Compound, Space group, System, Method, Remark, Result, lab value
CdTe, -, +1% uniaxial deformation along [001], SCAN, -, computed band gap 1.0 eV, "unstrained CdTe (sphalerite, F-43m): band gap = 1.5 eV (at Γ)"
FePt3Ni2, P2/m, -, PET-OMat-S (machine-learned potential), without LO-TO splitting, top optical phonon 268 cm-1, -